Computed values

When the (101) surface of Sc6Cu2O in P21/c is calculated with r2SCAN, the workfunction is 3.6 eV.
We ran r2SCAN+rVV10 on orthorhombic Sc₃InS(001) surface in Pnma and found that its workfunction is 2.8 eV.
We ran r2SCAN on trigonal HfZr₂C₃(101̄2) surface in P3̄m1 and found that its workfunction is 4.1 eV.
We ran r2SCAN on cubic ZrZn(110) surface in Pm3̄m and found that its workfunction is 4.1 eV.
When full-Heusler Co₂TiGa(110) surface is calculated with r2SCAN, the workfunction is 4.5 eV.
When the (221) surface of TaRuPd2 in P4/mmm is calculated with r2SCAN, the workfunction is 4.6 eV.
When tetragonal SrIr₄Ge₆(001) surface in I4̄2m is calculated with r2SCAN, the workfunction is 4.6 eV.
When trigonal SnGe₂As₃(011̄2) surface in P3̄m1 is calculated with optB86b-vdW, the workfunction is 4.5 eV.
We ran r2SCAN+rVV10 on tetragonal BaAg₆Sn₂(113) surface in P4/mmm and found that its workfunction is 3.9 eV.
When the (130) surface of Y4HfN5 in I4/m is calculated with r2SCAN, the workfunction is 1.8 eV.
When trigonal Fe₂Co₃Ge(101̄2) surface in P3̄m1 is calculated with r2SCAN, the workfunction is 4.8 eV.
We ran r2SCAN on monoclinic Co₃AlSi₅(112̄) surface in C2/c (spin-unpolarized) and found that its workfunction is 5.0 eV.
We ran r2SCAN on rhombohedral La₃Rh₂(0001) surface in R3̄ and found that its workfunction is 2.9 eV.
When monoclinic Sr₈Mn₂FeN₈(201) surface in C2/m is calculated with r2SCAN, the workfunction is 1.9 eV.
We ran r2SCAN on rhombohedral Zr₃Ru₄In(011̄8) surface in R3̄m and found that its workfunction is 4.3 eV.
When monoclinic MgZnGa(001) surface in C2/m is calculated with r2SCAN, the workfunction is 4.1 eV.